DFT results

Pb3SeTe2 (space group P-1), neutral Te vacancy (site 2 of 3), 24-atom cell, from the pure elements / r2SCAN meta-GGA (remark: doubtful) / formation energy E_f: 2.54 eV
triclinic CuMn₂As₂O₈ (space group P-1, no. 2) / HSE06 hybrid DFT / total magnetic moment per atom: 0.85 μB/atom
tetragonal Al₄ZnAg₃Ba₂ (space group P-4m2, no. 115), neutral V_Ba, 40-atom supercell, elemental reference states / rev-vdW-DF2 (remark: doubtful: it includes the strain energy of another functional's geometry) / formation energy E_f: 2.99 eV
monoclinic TaCrCa₂O₆ (space group C2/m, no. 12), Ti_Cr, 1 out of 4 / vdW-DF-C09 (remark: not the ground state; doubtful: the run may have ended in a false, metastable or unconverged electronic or spin state) / net spin magnetisation per cell: 8 μB
monoclinic Sn₃Ge₂ (space group Cm, no. 8), Sb_Ge (next to 3 Ge and 1 Sn), 1 out of 12 / DFT-LDA (remark: doubtful: it includes the strain energy of another functional's geometry) / substitutional energy: 0.28 eV
monoclinic ZnMgBa₂Ge₂ (space group C2/m, no. 12) / SevenNet-0 (machine-learned potential) / bulk elastic modulus: 34 GPa
tetragonal Co₈TaTi₃ (space group P-4m2, no. 115) / EAM (force field) / Voigt–Reuss–Hill shear modulus: 68.76 GPa / Hill Young's modulus E_H: 181.7 GPa / C11: 268.3 GPa / C12: 106.1 GPa / C13: 133.1 GPa / C33: 241.0 GPa
orthorhombic Hg₂Cd₄S₃Se₃ (space group Pmm2, no. 25), neutral V_Cd (site 4 of 4), 24-atom supercell, elemental reference states / PET-MAD-S 1.6 (machine-learned potential) / formation energy E_f: 3.89 eV
Au4SnSiSb2 (space group Imma) / r2SCAN-L (remark: doubtful: it includes the strain energy of another functional's geometry) / formation energy from the elements: 0.09 eV/atom
CsRbSrSn2S4 (space group Cm) / r2SCANh / calculated bandgap energy: 1.50 eV
YRh2Sn (space group P4/mmm), neutral Sn vacancy, 32-atom cell, from the pure elements / DFT (PBEsol) / formation energy E_f: 1.75 eV
Mg4MnPd5 (space group P4/mmm), (110) surface, 8.5 Å film / HSE06 hybrid DFT (remark: not the ground state) / spin polarization near E_F: -5.07 % / largest local spin magnetic moment μ_spin: 4.571 μB
monoclinic Sc₂C₃N₆ (space group C2/m, no. 12), neutral V_N (site 1 of 3), 33-atom supercell, elemental reference states / r2SCAN meta-GGA / formation energy E_f: 2.78 eV
cubic CsBH₄ (space group F-43m, no. 216), (001) surface, 14.4 Å thick / DFT (PBEsol) / IP: 6.37 eV
orthorhombic GeO₂ (space group Pna2₁, no. 33), (010) surface, 10.8 Å thick / BEEF-vdW / IP: 8.22 eV
rhombohedral CdKN₃O₆ (space group R3, no. 146), Mg_K, 1 out of 4 / r2SCAN meta-GGA / net spin magnetisation per cell: 1 μB / largest local spin magnetic moment μ_spin: 0.127 μB